[G0W0 from r2SCAN + r2SCAN relaxation energies] α-tellurium dioxide (P41212, no. 92), Ag at an interstitial site (remark: a lower state may be missing; less sure for a partly filled d or f shell; an unsure finite-size correction; the carriers may be the host's own; a charge may not be stable; the host's gap may be too narrow; not converged with the cell's size; not checked against measurements): triple donor level (3+/2+) above E_v = 0.35 eV
[DD-RSH-CAM] cubic ordered ZnSe0.25S0.75 (P-43m, no. 215), F at an interstitial site, an ordered alloy (remark: a lower state may be missing; this method missed its lab check): transition level (+/−) above E_v = 0.76 eV, transition level (+/−) below E_c = 2.95 eV
[r2SCAN with HSE06 band edges] Ta3N5 (Cmcm), Mn on Ta's site, on the 8f site with 6 N neighbours at a mean 2.09 Å (remark: less sure for a partly filled d or f shell; this method missed its lab check): transition level (+/−) above E_v = 0.34 eV, transition level (+/−) below E_c = 1.93 eV
[HSE06] wurtzite GaN (P63mc), Li on Ga's site next to Mn on Ga's site, in its lowest form at each charge (remark: not checked against measurements): double acceptor level (−/2−) above E_v = 1.85 eV, dε(-1/-2)/dP, referenced to the VBM = 17 meV/GPa, linear pressure coefficient of E_CBM − ε(-1/-2) = 21 meV/GPa
[HSE06] 4H-silicon carbide (P63mc, no. 186), complex formed by Mg on the Si site and C on the Si site, in its lowest form at each charge (remark: not checked against measurements): double acceptor level (−/2−) above E_v = 1.56 eV, dε(-1/-2)/dP, referenced to the VBM = 2 meV/GPa, linear pressure coefficient of E_CBM − ε(-1/-2) = 0 meV/GPa
[r2SCAN] diamond cubic Si (Fd-3m), Se on Si's site next to interstitial F, in its lowest form at each charge: donor level (+/0) above E_v = 0.73 eV, dε(+1/0)/dP, referenced to the VBM = -13 meV/GPa, linear pressure coefficient of E_CBM − ε(+1/0) = -5 meV/GPa
[HSE06] cubic ordered AlSb0.75As0.25 (P-43m, no. 215), Mn on the Al site, an ordered alloy (remark: not converged with the cell's size; spin-orbit coupling matters here, and is left out; less sure for a partly filled d or f shell; this method missed its lab check): acceptor level (0/−) above E_v = 0.15 eV, acceptor level (0/−) below E_c = 1.27 eV
[dielectric-dependent range-separated hybrid r2SCAN] substitutional CO on the S site in freestanding single-layer 1T-HfS2 (remark: the same atoms are lower as another defect; one charge is never the lowest in HSE06 (negative U); such values missed their lab check): donor level (+/0) above E_v = 1.24 eV, donor level (+/0) below E_c = 1.81 eV, Fermi-level position of the +1/0 charge-state transition, with the vacuum level as zero = -6.25 eV
[dielectric-dependent range-separated hybrid r2SCAN] adjacent Nb_W–P_Se complex in free-standing monolayer 2H-WSe2 (remark: such values missed their lab check): double acceptor level (−/2−) above E_v = 1.91 eV, double acceptor level (−/2−) below E_c = 0.67 eV, Fermi-level position of the -1/-2 charge-state transition, with the vacuum level as zero = -3.86 eV
[G0W0 from r2SCAN + r2SCAN relaxation energies] ferroelectric LiTaO3 (R3c), interstitial Au (remark: a lower state may be missing; spin-orbit coupling matters here, and is left out; less sure for a partly filled d or f shell; a charge may not be stable; the host's gap is unsure; the guest may have taken a host atom's site; not converged with the cell's size; not checked against measurements): double donor level (2+/+) above E_v = 2.19 eV
[rev-vdW-DF2] lead on the nitrogen site in freestanding monolayer h-BN (remark: such values missed their lab check): double donor level (2+/+) above E_v = -1.90 eV, Fermi-level position of the +2/+1 charge-state transition, with the vacuum level as zero = -7.87 eV, donor level (+/0) above E_v = 0.95 eV, Fermi-level position of the +1/0 charge-state transition, with the vacuum level as zero = -5.03 eV, acceptor level (0/−) above E_v = 3.17 eV, Fermi-level position of the 0/-1 charge-state transition, with the vacuum level as zero = -2.80 eV
[r2SCAN with HSE06 band edges] monoclinic Al7BN8 (Cm, no. 8), Ru on the Al site, an ordered alloy, on the 4b site with 4 N neighbours at a mean 1.90 Å (remark: less sure for a partly filled d or f shell; the host's gap may be too narrow): double donor level (2+/+) above E_v = 1.54 eV, double donor level (2+/+) below E_c = 3.54 eV, donor level (+/0) above E_v = 2.51 eV, donor level (+/0) below E_c = 2.58 eV, acceptor level (0/−) above E_v = 3.26 eV, acceptor level (0/−) below E_c = 1.82 eV